Computed values

When HgZnS2 (P3m1) is calculated with PET-OMAD-S (machine-learned potential), the lowest optical phonon at the zone centre (negative if imaginary) is 22.20 cm⁻¹.